First-principles data

According to r²SCAN, TaTiRh2Cu8 (space group P-4m2) has a density of 10.38 g/cm³, a mean distance to the nearest neighbour of 2.495 Å, a mean distance from Ta to its 16 nearest neighbours of 2.810 Å and a mean distance from Ti to its 16 nearest neighbours of 2.815 Å.
According to PBEsol, ordered Mg0.5Cd0.5S (space group Cm) has a density of 3.532 g/cm³, a mean distance to the nearest neighbour of 2.463 Å, a lattice constant a of 13.47 Å, a lattice constant b of 4.070 Å, a lattice constant c of 7.003 Å and a β of the conventional cell of 100.2 °.